* C10H12AgN7O3 (P-1): r2SCAN+rVV10 average QTAIM atomic volume of Ag 20.6 Å3, average QTAIM atomic volume of C 8.9 Å3, average QTAIM atomic volume of O 15.7 Å3, average QTAIM atomic volume of N 12.4 Å3, average QTAIM atomic volume of H 5.5 Å3